Computed values

ZrTi2SnSe8, neutral V_Ti center in a sheet, 24-atom host supercell / HSEsol / theoretical widest gap in the density of states around EF 0.935 eV / theoretical energy gap between occupied and unoccupied states 0.935 eV
Ag2ZnSiS4 [Pc] / DFT-LDA / theoretical widest gap in the density of states around EF 1.518 eV / theoretical energy gap between occupied and unoccupied states 1.518 eV [measured: band gap 3.28 eV (monoclinic, direct)]
orthorhombic HfO2 [#29] / HSE06 hybrid DFT / theoretical widest gap in the density of states around EF 6.052 eV / theoretical energy gap between occupied and unoccupied states 6.052 eV [measured: HfO2 (phase not stated): band gap 6.0 eV (gate oxide)]
rhombohedral ordered Sc0.5In0.5N [#160], Ge_N center (site 1 of 8), on 1 of 24 sublattice sites / HSE06 hybrid DFT / theoretical widest gap in the density of states around EF 0.600 eV / theoretical energy gap between occupied and unoccupied states 0.000 eV